{"compound": "one Si atom on free-standing graphene with a 21.8° tilt boundary of pentagons and heptagons", "method": "RPBE-D3(0) on r2SCAN+rVV10 geometries", "remark": "r2SCAN+rVV10 missed the one such barrier measured; bonds of the sheet break open; a lower site may be missing; the atom probably desorbs more easily than it passes; partly strain, at r2SCAN+rVV10's lattice constant", "ΔE‡ for passage through the sheet (from the landing site) [eV]": 3.36}
{"compound": "Pb single atom + 2 V_S (adjacent, both top layer) in free-standing 1H-WS₂ monolayer", "method": "r2SCAN+rVV10", "remark": "not checked against measurements; assumes that the spin changes freely", "crossing barrier from the upper face to the lower face, with the landed adatom as initial state [eV]": 7.08, "activation energy for passing through the sheet from below, starting from the landing site [eV]": 5.41}
{"compound": "lone niobium atom on a free-standing one-layer 1T-PtS₂ membrane with two S vacancies, one in each face and as near each other as possible", "method": "RPBE on r2SCAN+rVV10 geometries", "remark": "not checked against measurements; may not be converged; the empty opening is metastable; a trap on the path costs more to leave", "E_b for penetration through the sheet, from the landing site [eV]": 0.46}
{"compound": "one vanadium atom on free-standing monolayer 1H-WS₂ with oxygen in place of one sulfur of the upper face", "method": "r2SCAN+rVV10", "remark": "not checked against measurements; assumes that the spin changes freely", "crossing barrier from the upper face to the lower face, with the landed adatom as initial state [eV]": 3.47, "activation energy for passing through the sheet from below, starting from the landing site [eV]": 3.30}
{"compound": "lone zirconium atom on a free-standing one-layer 1T-ZrS₂ membrane with two S vacancies, one in each face and as near each other as possible", "method": "RPBE on r2SCAN+rVV10 geometries", "remark": "not checked against measurements; the empty opening is metastable; assumes that the spin changes freely", "E_b for penetration through the sheet, from the landing site [eV]": 1.87, "activation energy for penetration of the sheet from its lowest-energy site [eV]": 2.50}
{"compound": "one Mn atom on free-standing monolayer h-BN with a single B vacancy, at 4% biaxial tension", "method": "r2SCAN+rVV10", "remark": "not checked against measurements; leaving the opening costs more", "E_b for penetration through the sheet, from the landing site [eV]": 0.18}
{"compound": "one H atom on free-standing graphene with a six-atom hole (one ring) whose 6 rim atoms each carry one H", "method": "RPBE-D3(0) on r2SCAN+rVV10 geometries", "remark": "r2SCAN+rVV10 missed the one such barrier measured; changing places with one of the sheet's atoms may be far easier; changing places with one of the sheet's atoms is probably far easier; partly strain, at r2SCAN+rVV10's lattice constant", "ΔE‡ for passage through the sheet (from the landing site) [eV]": 2.11, "E(TS) − E(sheet) − E(free atom) for passage through the sheet [eV]": 0.19, "permeation transition-state energy relative to ½ H₂ [eV]": 2.47, "E_TS for crossing the sheet vs an adatom on the pristine sheet [eV]": 1.02}
{"compound": "single Nb atom on free-standing monolayer 1H-MoTe₂ with a single Mo vacancy", "method": "r2SCAN+rVV10", "remark": "not checked against measurements; a trap on the path costs more to leave; leaving the opening costs more", "E_b for penetration through the sheet, from the landing site [eV]": 0.35}
{"compound": "one Zr atom on free-standing monolayer h-BN with a four-atom hole (one N and its three neighbours) whose 6 rim atoms each carry one H", "method": "rev-vdW-DF2 on r2SCAN+rVV10 geometries", "remark": "not checked against measurements; assumes that the spin changes freely", "E_b for penetration through the sheet, from the landing site [eV]": 0.80}
{"compound": "one F atom on free-standing graphene with a trivacancy", "method": "HSE06-D3(BJ) on r2SCAN+rVV10 geometries", "remark": "r2SCAN+rVV10 missed the one such barrier measured; only between two bound sites, not for getting free; leaving the opening costs more; partly strain, at r2SCAN+rVV10's lattice constant", "ΔE‡ for passage through the sheet (from the landing site) [eV]": 0.10}
{"compound": "single Sc atom on freestanding h-BN monolayer with a 21.8° tilt grain boundary of pentagon-heptagon (5-7) pairs containing N-N bonds", "method": "HSE06+rVV10 on r2SCAN+rVV10 geometries", "remark": "not checked against measurements; a trap on the path costs more to leave; from below, a trap on the path costs more to leave; the highest hop lies on one face, not in the crossing", "crossing barrier from the upper face to the lower face, with the landed adatom as initial state [eV]": 0.45, "activation energy for passing through the sheet from below, starting from the landing site [eV]": 0.63}
{"compound": "one cesium atom on free-standing monolayer 1H-MoTe₂ with oxygen in place of one tellurium of the upper face", "method": "HSE06+rVV10 on r2SCAN+rVV10 geometries", "remark": "not checked against measurements", "crossing barrier from the upper face to the lower face, with the landed adatom as initial state [eV]": 6.62, "activation energy for passing through the sheet from below, starting from the landing site [eV]": 5.93}
{"compound": "one Ca atom on free-standing monolayer 1H-MoSe2 with one Mo vacancy", "method": "RPBE on r2SCAN+rVV10 geometries", "remark": "not checked against measurements; a trap on the path costs more to leave; leaving the opening costs more", "E_b for penetration through the sheet, from the landing site [eV]": 0.37}
{"compound": "single Sr atom on free-standing ML 1H-NbS₂ with one empty S column", "method": "RPBE on rev-vdW-DF2 geometries", "remark": "not checked against measurements; a trap on the path costs more to leave", "E_b for penetration through the sheet, from the landing site [eV]": 3.53}
{"compound": "Nb single atom on pristine 1T-phase HfSe₂ monolayer, free-standing", "method": "r2SCAN+rVV10", "remark": "not checked against measurements; may not be converged", "E_b for penetration through the sheet, from the landing site [eV]": 2.21}
{"compound": "Cd adatom on free-standing 1H-WS₂ monolayer with a WS_3 vacancy cut from the upper face, one W removed with three of its S neighbours", "method": "rev-vdW-DF2 on r2SCAN+rVV10 geometries", "remark": "not checked against measurements; leaving the opening costs more", "crossing barrier from the upper face to the lower face, with the landed adatom as initial state [eV]": 0.56, "activation energy for passing through the sheet from below, starting from the landing site [eV]": 0.55}
{"compound": "one scandium atom on free-standing monolayer 1H-MoSe₂ with oxygen in place of one selenium of the upper face", "method": "rev-vdW-DF2 on r2SCAN+rVV10 geometries", "remark": "not checked against measurements; a trap on the path costs more to leave; from below, a trap on the path costs more to leave", "crossing barrier from the upper face to the lower face, with the landed adatom as initial state [eV]": 2.45, "activation energy for passing through the sheet from below, starting from the landing site [eV]": 1.10}
{"compound": "single Pb atom on freestanding 1H-MoTe₂ monolayer with one Te vacancy in the top Te layer", "method": "rev-vdW-DF2 on r2SCAN+rVV10 geometries", "remark": "not checked against measurements; assumes that the spin changes freely", "crossing barrier from the upper face to the lower face, with the landed adatom as initial state [eV]": 4.10, "activation energy for passing through the sheet from below, starting from the landing site [eV]": 1.83}
{"compound": "single Se atom on free-standing 1H-MoS₂ (monolayer), O_S substitutional defect on the upper face", "method": "r2SCAN+rVV10", "remark": "r2SCAN+rVV10 missed the one such barrier measured; bonds of the sheet break open; new bonds form within the sheet; the atom probably desorbs more easily than it passes", "above-to-below crossing barrier from the landing site [eV]": 7.28, "bottom-to-top penetration barrier from the landing site [eV]": 7.28}
{"compound": "one O atom on free-standing graphene with a six-atom hole (one ring) whose 6 rim atoms are replaced by O", "method": "HSE06-D3(BJ) on r2SCAN+rVV10 geometries", "remark": "r2SCAN+rVV10 missed the one such barrier measured; the top is that of leaving the landing site, not of the opening itself; assumes that the spin changes freely; changing places with one of the sheet's atoms may be far easier; partly strain, at r2SCAN+rVV10's lattice constant", "ΔE‡ for passage through the sheet (from the landing site) [eV]": 3.20}
{"compound": "single Zn atom on freestanding monolayer 1H-MoS₂ with a top-and-bottom S pair both substituted by O", "method": "RPBE on r2SCAN+rVV10 geometries", "remark": "not checked against measurements", "E_b for penetration through the sheet, from the landing site [eV]": 5.58}
{"compound": "single Si atom on a freestanding h-BN monolayer with one B vacancy", "method": "rev-vdW-DF2 on r2SCAN+rVV10 geometries", "remark": "r2SCAN+rVV10 missed the one such barrier measured; only between two bound sites, not for getting free; leaving the opening costs more; partly strain, at r2SCAN+rVV10's lattice constant", "ΔE‡ for passage through the sheet (from the landing site) [eV]": 2.11}
{"compound": "single Cs atom on suspended single-layer 1T-HfSe₂ with one V_Se in the top face", "method": "r2SCAN+rVV10", "remark": "not checked against measurements; may not be converged", "crossing barrier from the upper face to the lower face, with the landed adatom as initial state [eV]": 5.85, "activation energy for passing through the sheet from below, starting from the landing site [eV]": 5.79}
{"compound": "one S atom on suspended monolayer hexagonal BN with a tetravacancy of one B and its three bonded neighbours", "method": "HSE06-D3(BJ) on r2SCAN+rVV10 geometries", "remark": "r2SCAN+rVV10 missed the one such barrier measured; bonds of the sheet break open; only between two bound sites, not for getting free; leaving the opening costs more; partly strain, at r2SCAN+rVV10's lattice constant", "ΔE‡ for passage through the sheet (from the landing site) [eV]": 0.35}